| formula | symmetry | method | result |
|---|---|---|---|
| MnCo2NiN | P4/mmm | DFT (r2SCAN) | unscreened plasma energy of free electrons 3.44 eV; least unscreened plasma energy over polarisations 3.11 eV; lowest plasmon 13.04 eV; sunlight absorbed by an opaque piece 45 %; daylight through a 10 nm film 21 %; width of hyperbolic range 0.00 eV |
| IrPtSi2 | Pmc2_1 | DFT (r2SCAN) | interband ε2 (0.5 eV) 4.8; interband ε2 (0.75 eV) 6.7; interband ε2 (1 eV) 7.5; interband ε2 (1.25 eV) 8.2; interband ε2 (1.5 eV) 9.1; interband ε2 (2 eV) 11 |
| Rb3CuHg2F9 | C2/m | r²SCAN+U | mean Bader basin volume (Rb) 25.1 Å³; mean Bader basin volume (Cu) 8.8 Å³; mean Bader basin volume (Hg) 17.4 Å³; mean Bader basin volume (F) 14.9 Å³ |
| LaSnSe | P4/nmm | r²SCAN+rVV10 | reflectance (450 nm) 35 %; reflectance (550 nm) 32 %; reflectance (633 nm) 40 %; reflectance (650 nm) 45 % |